Computed values

At the r²SCAN level, Sc4Hf4Zr (C2/m, monoclinic) shows a mean Bader charge (Sc) of 0.96 e, a mean Bader charge (Hf) of -1.05 e and a mean Bader charge (Zr) of 0.38 e.
According to r²SCAN+U, Rb2AlPu3O12 (C2/m, monoclinic) has a mean Bader charge (Rb) of 0.92 e, a mean Bader charge (Al) of 2.60 e, a mean Bader charge (Pu) of 2.76 e and a mean Bader charge (O) of -1.06 e.
At the r²SCAN+U level, CaCoP2O7 (P2_1/c, monoclinic) shows a mean Bader charge (Ca) of 1.70 e, a mean Bader charge (Co) of 1.46 e, a mean Bader charge (P) of 3.88 e and a mean Bader charge (O) of -1.56 e.
At the r²SCAN level, La2CS (R-3m) shows a mean Bader charge (La) of 1.72 e, a mean Bader charge (C) of -2.04 e and a mean Bader charge (S) of -1.39 e.
At the r²SCAN level, Pd3Bi2Te2 (C2/m) shows a mean Bader charge (Pd) of -0.32 e, a mean Bader charge (Bi) of 0.55 e and a mean Bader charge (Te) of -0.08 e.
According to r²SCAN, Ta6Fe5Co (Immm, orthorhombic) has a mean Bader charge (Ta) of 0.84 e, a mean Bader charge (Fe) of -0.84 e and a mean Bader charge (Co) of -0.88 e.
According to r²SCAN+rVV10, Cd3PCl3 (P-3m1, trigonal) has a mean Bader charge (Cd) of 0.91 e, a mean Bader charge (P) of -0.74 e and a mean Bader charge (Cl) of -0.67 e.
According to r²SCAN+U, ZnTiSn(PO4)3 (R3c, rhombohedral) has a mean Bader charge (Zn) of 1.48 e, a mean Bader charge (Ti) of 2.16 e, a mean Bader charge (Sn) of 2.76 e, a mean Bader charge (P) of 3.91 e and a mean Bader charge (O) of -1.51 e.
At the r²SCAN+rVV10 level, La8NTe3S3 (R-3m, rhombohedral) shows a mean Bader charge (La) of 1.39 e, a mean Bader charge (N) of -1.91 e, a mean Bader charge (Te) of -1.42 e and a mean Bader charge (S) of -1.65 e.
At the r²SCAN level, Ti8MoGa2 (Immm, orthorhombic) shows a mean Bader charge (Ti) of 0.76 e, a mean Bader charge (Mo) of -2.39 e and a mean Bader charge (Ga) of -1.83 e.
At the r²SCAN level, BaZnAlSi2 (I-4m2, tetragonal) shows a mean Bader charge (Ba) of 1.17 e, a mean Bader charge (Zn) of 0.05 e, a mean Bader charge (Al) of 1.39 e and a mean Bader charge (Si) of -1.31 e.
According to r²SCAN, Mg2IrAg (Fm-3m, cubic) has a mean Bader charge (Mg) of 1.60 e, a mean Bader charge (Ir) of -2.31 e and a mean Bader charge (Ag) of -0.88 e.
According to r²SCAN, Zr2TiPd9 (P4/mmm) has a mean Bader charge (Zr) of 1.81 e, a mean Bader charge (Ti) of 1.55 e and a mean Bader charge (Pd) of -0.58 e.
At the r²SCAN+rVV10 level, Fr2NaAlAs2 (Ibam) shows a mean Bader charge (Fr) of 0.68 e, a mean Bader charge (Na) of 0.80 e, a mean Bader charge (Al) of 1.93 e and a mean Bader charge (As) of -2.04 e.
At the r²SCAN+U level, NaCo(CO3)2 (R-3, rhombohedral) shows a mean Bader charge (Na) of 0.90 e, a mean Bader charge (Co) of 1.64 e, a mean Bader charge (C) of 2.38 e and a mean Bader charge (O) of -1.22 e.
According to r²SCAN, La2IrPd3As4 (P-4m2, tetragonal) has a mean Bader charge (La) of 1.64 e, a mean Bader charge (Ir) of -0.73 e, a mean Bader charge (Pd) of -0.43 e and a mean Bader charge (As) of -0.31 e.
At the r²SCAN level, Sr2In3Ge2 (C2/m, monoclinic) shows a mean Bader charge (Sr) of 1.32 e, a mean Bader charge (In) of -0.21 e and a mean Bader charge (Ge) of -1.01 e.
At the r²SCAN+U level, Mg14NiFeO16 (Pmmm) shows a mean Bader charge (Mg) of 1.74 e, a mean Bader charge (Ni) of 1.24 e, a mean Bader charge (Fe) of 1.39 e and a mean Bader charge (O) of -1.69 e.
According to r²SCAN+rVV10, C14H16N6O4 (P21) has a mean Bader charge (C) of 0.32 e, a mean Bader charge (H) of 0.06 e, a mean Bader charge (O) of -1.12 e and a mean Bader charge (N) of -0.16 e.
At the r²SCAN level, Sn7GeO16 (Immm, orthorhombic) shows a mean Bader charge (Sn) of 2.63 e, a mean Bader charge (Ge) of 2.54 e and a mean Bader charge (O) of -1.31 e.
At the r²SCAN level, Y4MnZn (P-1, triclinic) shows a mean Bader charge (Y) of 0.97 e, a mean Bader charge (Mn) of -1.67 e and a mean Bader charge (Zn) of -2.20 e.
At the r²SCAN level, Ca2CuIn3 (Pmm2) shows a mean Bader charge (Ca) of 1.36 e, a mean Bader charge (Cu) of -0.63 e and a mean Bader charge (In) of -0.69 e.
According to r²SCAN, Ca2ZnIn2 (C2/m) has a mean Bader charge (Ca) of 1.36 e, a mean Bader charge (Zn) of -0.60 e and a mean Bader charge (In) of -1.06 e.
According to r²SCAN, Ba21Al40 (P31m, trigonal) has a mean Bader charge (Ba) of 1.06 e and a mean Bader charge (Al) of -0.56 e.
According to r²SCAN, CsAsIF3 (C2/m, monoclinic) has a mean Bader charge (Cs) of 0.92 e, a mean Bader charge (As) of 1.90 e, a mean Bader charge (I) of -0.64 e and a mean Bader charge (F) of -0.73 e.
At the r²SCAN level, ScNiSi2 (Cmcm, orthorhombic) shows a mean Bader charge (Sc) of 1.60 e, a mean Bader charge (Ni) of -1.16 e and a mean Bader charge (Si) of -0.22 e.
At the r²SCAN+rVV10 level, Tl2Ag2TiS4 (P42/mcm) shows a mean Bader charge (Tl) of 0.65 e, a mean Bader charge (Ag) of 0.34 e, a mean Bader charge (Ti) of 1.72 e and a mean Bader charge (S) of -0.92 e.
According to r²SCAN+U, Cu2NiO4 (Fdd2, orthorhombic) has a mean Bader charge (Cu) of 1.27 e, a mean Bader charge (Ni) of 1.40 e and a mean Bader charge (O) of -0.98 e.
At the r²SCAN level, ZrMo3Fe8 (P3m1, trigonal) shows a mean Bader charge (Zr) of 1.50 e, a mean Bader charge (Mo) of 0.19 e and a mean Bader charge (Fe) of -0.26 e.
At the r²SCAN level, KAgSeO4 (P31c) shows a mean Bader charge (K) of 0.90 e, a mean Bader charge (Ag) of 0.70 e, a mean Bader charge (Se) of 2.91 e and a mean Bader charge (O) of -1.13 e.
According to r²SCAN, RbK2TcO4 (I-42m) has a mean Bader charge (Rb) of 0.85 e, a mean Bader charge (K) of 0.85 e, a mean Bader charge (Tc) of 1.97 e and a mean Bader charge (O) of -1.13 e.
At the r²SCAN level, CaRu2GeP (I4mm, tetragonal) shows a mean Bader charge (Ca) of 1.42 e, a mean Bader charge (Ru) of -0.40 e, a mean Bader charge (Ge) of -0.08 e and a mean Bader charge (P) of -0.54 e.